First-principles data

SnCdS2 in P4/mmm, tetragonal / PBE / formation energy -0.44 eV per atom
InGaPAs in P3m1, trigonal, uniaxial ε_[0001] = +2.25%, ε⊥ = 0 / PET-OMAD-S (machine-learned potential) (remark: without LO-TO splitting) / highest zone-center phonon frequency 315 cm⁻¹